Computed values

PET-OMat-S (machine-learned potential) predicts that RuNiSi [P-62m] has a bulk modulus of 210 GPa.

SevenNet-l3i5 (machine-learned potential) predicts that the (10-10) surface of delafossite AgInO2 [R-3m] (film thickness 5.8 Å) has a surface energy of 0.94 J/m2.

MACE-MPA-0 (machine-learned potential) predicts that the lithium silver copper chloride Li2AgCu2Cl5 [C2/m] has a formation energy of -1.05 eV/atom.

rev-vdW-DF2 predicts that Sb substituting for Se (site 1 of 3) in Sn4S5Se3 [P1] (1 in 6) (remark: doubtful: it includes the strain energy of another functional's geometry) has a substitution energy of 1.34 eV.